Within PET-OMat-S (machine-learned potential), Pd9NiSn2 intermetallic (space group P4/mmm) (remark: not the ground state) is found to have an elastic constant C44 of 66.81 GPa and a Poisson's ratio (Hill average) of 0.362.

Within PET-OMat-S (machine-learned potential), TaNiCu (space group P-6m2) is found to have an elastic constant C44 of 45.06 GPa, a Poisson's ratio (Hill average) of 0.325, a longitudinal speed of sound in a polycrystal of 4.807 km/s, a transverse speed of sound in a polycrystal of 2.450 km/s and an elastic Debye temperature of 344.0 K.

Within GFN1-xTB (tight binding), In5P4Sb (space group I-4) is found to have an elastic constant C44 of 26.67 GPa, a highest zone-centre vibration of the computed cell of 345.5 cm⁻¹, a Poisson's ratio (Hill average) of 0.355, a Vickers hardness (empirical estimate) of 3.071 GPa, a longitudinal speed of sound in a polycrystal of 4.295 km/s and a transverse speed of sound in a polycrystal of 2.037 km/s.

Within PET-OMat-S+D3(BJ) (machine-learned potential), chalcopyrite CdSiSb2 is found to have an elastic constant C44 of 25.22 GPa, a Poisson's ratio (Hill average) of 0.320, a longitudinal speed of sound in a polycrystal of 3.765 km/s, a transverse speed of sound in a polycrystal of 1.938 km/s and an elastic Debye temperature of 208.0 K.

Hg2ZnSTe2 (space group I-4m2) was studied in PBEsol, where its elastic constant C44 equals 22.40 GPa, its Poisson's ratio (Hill average) equals 0.348, its longitudinal speed of sound in a polycrystal equals 3.169 km/s, its transverse speed of sound in a polycrystal equals 1.529 km/s and its elastic Debye temperature equals 166.4 K.

La2Ni2AsP (space group P-6m2) was studied in PET-OMat-S (machine-learned potential), where its elastic constant C44 equals 44.40 GPa, its Poisson's ratio (Hill average) equals 0.317, its longitudinal speed of sound in a polycrystal equals 4.747 km/s, its transverse speed of sound in a polycrystal equals 2.459 km/s and its elastic Debye temperature equals 302.4 K.

Ta3Nb2Au (space group P4/mmm) was studied in PET-OMAD-S (machine-learned potential), where its elastic constant C44 equals 50.31 GPa, its Poisson's ratio (Hill average) equals 0.391, its longitudinal speed of sound in a polycrystal equals 3.999 km/s, its transverse speed of sound in a polycrystal equals 1.693 km/s and its elastic Debye temperature equals 219.5 K.

Zr2Si2TeS (space group P4mm) was studied in PET-OMat-S (machine-learned potential), where its elastic constant C44 equals 39.69 GPa, its Poisson's ratio (Hill average) equals 0.220, its longitudinal speed of sound in a polycrystal equals 5.068 km/s, its transverse speed of sound in a polycrystal equals 3.038 km/s and its elastic Debye temperature equals 368.9 K.

titanium copper antimonide (TiCuSb) (space group I4/mmm) was studied in PET-OMAD-S (machine-learned potential), where its elastic constant C44 equals 39.97 GPa, its Poisson's ratio (Hill average) equals 0.297, its longitudinal speed of sound in a polycrystal equals 4.918 km/s, its transverse speed of sound in a polycrystal equals 2.641 km/s and its elastic Debye temperature equals 343.3 K.

Within PET-OMat-S (machine-learned potential), ScVFe2 intermetallic (space group P4/mmm) is found to have an elastic constant C44 of 59.76 GPa, a Poisson's ratio (Hill average) of 0.294, a longitudinal speed of sound in a polycrystal of 6.242 km/s, a transverse speed of sound in a polycrystal of 3.371 km/s and an elastic Debye temperature of 472.6 K.

IrPt4Ni7 intermetallic (space group P-3m1) was studied in MACE-MPA-0 (machine-learned potential), where its elastic constant C44 equals 87.73 GPa and its Poisson's ratio (Hill average) equals 0.315.

FeCo5Ni2 intermetallic (space group I4/mmm) was studied in MACE-MPA-0 (machine-learned potential), where its elastic constant C44 equals 127.4 GPa, its Poisson's ratio (Hill average) equals 0.295, its longitudinal speed of sound in a polycrystal equals 5.871 km/s, its transverse speed of sound in a polycrystal equals 3.168 km/s and its elastic Debye temperature equals 472.6 K.

Within r2SCAN, MgAlInSnO6 (space group R3) is found to have an elastic constant C44 of 80.76 GPa, an energy of mixing from MgIn2SnO6 and MgAl2SnO6 in the R3 structure of 14.38 meV/atom, a Poisson's ratio (Hill average) of 0.291, a longitudinal speed of sound in a polycrystal of 7.312 km/s, a transverse speed of sound in a polycrystal of 3.972 km/s and an elastic Debye temperature of 594.5 K.

Within SevenNet-l3i5 (machine-learned potential), AlSiO3 (space group P-31m) is found to have an elastic constant C44 of 42.54 GPa, a Poisson's ratio (Hill average) of 0.254, a longitudinal speed of sound in a polycrystal of 8.405 km/s, a transverse speed of sound in a polycrystal of 4.827 km/s and an elastic Debye temperature of 711.4 K.

barium nickel oxide (BaNiO2) (space group P3121) was studied in PET-OMat-S+D3(BJ) (machine-learned potential), where its elastic constant C44 equals 35.79 GPa, its highest zone-centre vibration of the computed cell equals 609.5 cm⁻¹, its Poisson's ratio (Hill average) equals 0.402, its longitudinal speed of sound in a polycrystal equals 4.387 km/s, its transverse speed of sound in a polycrystal equals 1.773 km/s and its elastic Debye temperature equals 232.7 K.

Mg2Zn2S3Se (space group P4/mmm) was studied in PET-OMat-S (machine-learned potential), where its elastic constant C44 equals 44.25 GPa, its Poisson's ratio (Hill average) equals 0.255, its longitudinal speed of sound in a polycrystal equals 5.669 km/s, its transverse speed of sound in a polycrystal equals 3.249 km/s and its elastic Debye temperature equals 409.7 K.